Calculated properties

Task: estimate the hybrid DFT (HSE06) result for Ba2Bi2NiTe2O12 (space group R-3).
Answer: largest spin moment on one atom 1.757 μB

Q: What does HISS give for the (001) ZrSnO4 surface (space group C2/c) (7.6 Å slab)?
A: The electron affinity is 3.13 eV.

Q: What does HSE03 give for a 2D slab of LiZnCl3 (space group Cmc21) (3-layer stack)?
A: The computed band gap is 5.76 eV.

Q: What does DFT (r2SCAN) give for neutral Ti on the Rh site in YTi2Rh2 (space group I4/mmm) (pure-element reservoirs, 25-atom supercell)?
A: The defect formation energy is 2.79 eV.

Q: What does DFT (PBEsol) give for Y6AlSb2 (space group P-62m)?
A: The density of states within about 0.2 eV of the Fermi level is 1.698 states/eV per atom, the shear modulus (Hill average) is 29.77 GPa, the Young's modulus (Hill average) is 76.92 GPa, the elastic constant C11 is 104.6 GPa, the elastic constant C12 is 50.81 GPa and the elastic constant C13 is 45.47 GPa.

Task: estimate the hybrid DFT (HSE06) result for the (100) Ir3Co surface (space group I4/mmm) (3.7 Å slab).
Answer: density of states within about 0.2 eV of the Fermi level 0.549 states/eV per atom, spin polarisation near the Fermi level -12.45 % and largest spin moment on one atom 2.305 μB

Q: What does DFT (PBEsol) give for the (100) LaRhSn3 surface (space group I4mm) (7.1 Å slab)?
A: The work function is 4.11 eV.

Q: What does PET-MAD-S 1.6+D3(BJ) (machine-learned potential) give for BeZnCuGaS4 (space group I-4)?
A: The volume is 17.4 Å³/atom.

Task: estimate the SevenNet-l3i5 (machine-learned potential) result for Ba2SrGaO (space group P4/mmm).
Answer: volume 31.7 Å³/atom

Q: What does hybrid DFT (HSE06) give for CoSeBr (space group C2/m)?
A: The computed smallest direct gap is 1.992 eV.

Q: What does WC give for the (001) Ca2BN2F surface (space group Pnma) (14.9 Å slab)?
A: The electron affinity is 1.86 eV.

Q: What does DFT (LDA) give for the neutral Ge vacancy (site 2 of 3) in ordered Sn0.5Ge0.5 (space group P-6m2) (36-site supercell, μ_Ge at the Ge-rich limit) (remark: doubtful)?
A: The defect formation energy is 1.54 eV.

Q: What does DFT (r2SCAN) give for Y substituting for La in Mg2LaAg (space group F-43m) (1 in 8)?
A: The substitution energy is 0.10 eV.

Q: What does DFT (LDA) give for Ge-site B in orthorhombic perovskite zinc metagermanate (site fraction 1/8)?
A: The net spin moment of the cell is 1 μB and the largest spin moment on one atom is 0.505 μB.

Q: What does DFT (LDA) give for SrPt3Si2 (space group P6/mmm)?
A: The density of states within about 0.4 eV of the Fermi level is 0.454 states/eV per atom.

Task: estimate the DFT (PBEsol) result for La2YIn3Se4S2 (space group P-1).
Answer: energy of formation -1.34 eV/atom

Q: What does hybrid DFT (HSE06) give for Si-site Bi (next to 4 Mo, 1 Si and 4 Ti) in Ti2Mo3Si4 (space group P21/c) (site fraction 1/16)?
A: The density of states within about 0.4 eV of the Fermi level is 0.480 states/eV per atom.

Q: What does r2SCAN+SOC give for Sr-site Ta in SrHgPb (space group Cmc21) (site fraction 1/8)?
A: The density of states within about 0.4 eV of the Fermi level is 0.361 states/eV per atom.

Task: estimate the DFT (r2SCAN) result for the (100) surface of MoPt3 (space group I4/mmm) (5.8 Å film).
Answer: density of states within about 0.2 eV of the Fermi level 1.094 states/eV per atom

Task: estimate the hybrid DFT (HSE06) result for the neutral Zn vacancy (site 2 of 4) in Cd2Zn4S3Se3 (space group Pm) (pure-element reservoirs, 24-atom supercell) (remark: doubtful: it includes the strain energy of another functional's geometry).
Answer: defect formation energy 4.79 eV

Task: estimate the DFT (PBEsol) result for CsRb3Mg4P4 (space group I4mm).
Answer: mean electron mass 0.18 m_e

Task: estimate the DFT (LDA) result for S-site Sb (site 3 of 5) in Pb3Zn2S5 (space group Cm) (site fraction 1/15) (remark: doubtful).
Answer: net spin moment of the cell 0.267 μB and largest spin moment on one atom 0.041 μB

Task: estimate the DFT (PBEsol) result for the (100) AIS surface (space group Pmn21) (4.1 Å slab).
Answer: ionization energy 5.43 eV

Q: What does MACE-MPA-0 (machine-learned potential) give for ordered ZnS0.2Te0.8 (space group Imm2)?
A: The bulk modulus is 46 GPa.

Q: What does DFT (PBEsol) give for the (111) surface of Sc2Rh6B (space group Fm-3m) (4.6 Å film)?
A: The work function is 4.73 eV.

Task: estimate the DFT (PBEsol) result for Pt-site Ni (4-fold site) in Y2Pt3AuAl4 (space group P-4m2) (site fraction 1/12).
Answer: density of states within about 0.4 eV of the Fermi level 0.606 states/eV per atom

Task: estimate the rVV10 result for BiSb3S3Te3 (space group Pm) (remark: doubtful: the gap is so narrow that the bands may be crossed or inverted).
Answer: computed smallest direct gap 0.284 eV

Task: estimate the PBEsol+DMFT result for neutral In on the Se site (next to 2 Cr and 2 In) in CrIn2Se4 (space group Imma) (supercell of 28 atoms).
Answer: largest lasting moment of a d shell in the paramagnet 4.118 μB and largest instantaneous moment of a d shell 4.227 μB

Q: What does SevenNet-0 (machine-learned potential) give for Ti-site Fe (site 2 of 2) in Ni3Ti-type TiPd3 (site fraction 1/12)?
A: The substitution energy is 2.00 eV.

Task: estimate the HSE06+D3 result for a sheet of Ga6Te5Se (space group Cm) (2 layers) (remark: doubtful).
Answer: ionization energy 5.33 eV

Q: What does DFT (r2SCAN) give for neutral Al on the Ti site in TiPt2Al (space group P4/mmm) (48-atom supercell at -1% (001) epitaxial strain)?
A: The density of states within about 0.4 eV of the Fermi level is 0.597 states/eV per atom.

Q: What does DFT (PBEsol) give for Hg2Zn8S2Te3Se5 (space group C2)?
A: The computed band gap is 0.51 eV.